First-principles data

GeLaPRu₂ (I4mm), +2% isotropic strain within the (001) plane; hybrid DFT (HSE06); lowest zone-center optical phonon frequency (negative if imaginary) 112.8 cm-1